Calculated properties

With mBEEF, we obtain for the (010) surface of CrIr5 [Cmmm] (22.7 Å film) (remark: doubtful) a work function of 5.48 eV. Calculations on the (100) surface of BaVAs2O8 [C2/m] (4.1 Å film) with vdW-DF2 (remark: doubtful) yield a work function of 6.91 eV.